DFT results

orthorhombic BiCHf3 (#63) by DFT-r2SCAN => reflectivity for light of wavelength 450 nm 40 %, reflectivity for light of wavelength 550 nm 44 %, reflectivity for light of wavelength 633 nm 49 %, reflectivity for light of wavelength 650 nm 49 %
hexagonal CaGePd (#189) by DFT-r2SCAN => reflectivity for light of wavelength 450 nm 44 %, reflectivity for light of wavelength 550 nm 56 %, reflectivity for light of wavelength 633 nm 56 %, reflectivity for light of wavelength 650 nm 55 %
tetragonal As4PSn5 (#139) by DFT-r2SCAN => reflectivity for light of wavelength 450 nm 74 %, reflectivity for light of wavelength 550 nm 76 %, reflectivity for light of wavelength 633 nm 71 %, reflectivity for light of wavelength 650 nm 70 %
tetragonal HfRhZr2 (#123) by DFT-r2SCAN => reflectivity for light of wavelength 450 nm 51 %, reflectivity for light of wavelength 550 nm 62 %, reflectivity for light of wavelength 633 nm 61 %, reflectivity for light of wavelength 650 nm 60 %
monoclinic Ag2Al3Ba2 (#12) by DFT-r2SCAN => reflectivity for light of wavelength 450 nm 38 %, reflectivity for light of wavelength 550 nm 50 %, reflectivity for light of wavelength 633 nm 57 %, reflectivity for light of wavelength 650 nm 58 %
ScCuZn (P-62m) by DFT-r2SCAN => reflectivity for light of wavelength 450 nm 51 %, reflectivity for light of wavelength 550 nm 62 %, reflectivity for light of wavelength 633 nm 52 %, reflectivity for light of wavelength 650 nm 50 %
AcAg2Zn3 (P6/mmm) by DFT-r2SCAN => reflectivity for light of wavelength 450 nm 64 %, reflectivity for light of wavelength 550 nm 59 %, reflectivity for light of wavelength 633 nm 60 %, reflectivity for light of wavelength 650 nm 61 %
orthorhombic In7LaMg5 (#44) by DFT-r2SCAN => reflectivity for light of wavelength 450 nm 75 %, reflectivity for light of wavelength 550 nm 75 %, reflectivity for light of wavelength 633 nm 74 %, reflectivity for light of wavelength 650 nm 74 %